Computed values

the product complex of the gas-phase ligand exchange WF6 + Al(CH3)3 → W(CH3)F5 + Al(CH3)2F, singlet by ωB97X-D3(BJ) => W-F bond length (bond that breaks during the reaction) 2.11 Å, W-F MBO (bond broken on reaction) 0.45, Al-C bond length (bond that breaks during the reaction) 4.28 Å, Al-C MBO (bond broken on reaction) 0.00, W–C distance (bond formed in the reaction) 2.12 Å, W-C Mayer bond order (bond formed by the reaction) 1.09
gaseous WF⁻, quintet, anion of: tungsten monofluoride by ωB97X-D3(BJ) => distance between the tungsten and fluorine atoms 1.950 Å
post-reaction complex of the ligand exchange WF6 + AlCl3 → WClF5 + AlCl2F in the gas phase, multiplicity = 1 by ωB97X-D3(BJ) => W-F bond length (bond that breaks during the reaction) 2.16 Å, W-F MBO (bond broken on reaction) 0.40, Al-Cl bond length (bond that breaks during the reaction) 3.53 Å, Al-Cl MBO (bond broken on reaction) 0.00, W–Cl distance (bond formed in the reaction) 2.23 Å, W-Cl Mayer bond order (bond formed by the reaction) 1.34
gaseous WF2Cl3, name: trichlorodifluorotungsten by ωB97X-D3(BJ) => center–ligand internuclear distance R(W–F) 1.821 Å, distance from the W centre to the nearest ligand Cl atom 2.225 Å, longest W–Cl distance from the central atom to a ligand 2.298 Å, smallest angle between two W–Cl bonds at the same W atom 93 °, maximum Cl–W–Cl valence angle 175 °, smallest Cl–W–F valence angle 89 °
gaseous WFCl⁺, quartet, cation of: chlorofluorotungsten by ωB97X-D3(BJ) => distance between the tungsten and fluorine atoms 1.801 Å, distance between the tungsten and chlorine atoms 2.164 Å, Cl–W–F angle 148 °
the gas-phase ligand exchange WOF4 + Zn(C2H5)2 → WO(C2H5)F3 + Zn(C2H5)F by ωB97X-D3(BJ) => internuclear separation of the reacting W–F bond in the first reactant 1.85 Å, Mayer bond order of the reacting W-F bond in the first reactant 1.02, Hirshfeld charge q_W in reactant 1 1.01 e, length of the reacting Zn–C bond in the second reactant 1.96 Å, Mayer bond order in reactant 2 of the Zn–C bond involved in the reaction 0.97, q_Hirshfeld(Zn) in reactant 2 0.48 e
gaseous WF5(OSiMe3) by PBE0-D3(BJ) => distance from the central W to the ligand F atom 1.848 Å, distance from the central W to the ligand O atom 1.807 Å, IAO atomic charge at the W center 2.39 e, q_Bader(W), central atom 3.51 e
gaseous WF(OH)⁻, quartet, anion of: fluoro(hydroxo)tungsten by ωB97X-D3(BJ) => distance between the tungsten and fluorine atoms 1.962 Å, distance between the tungsten and oxygen atoms 1.960 Å, F–W–O angle 177 °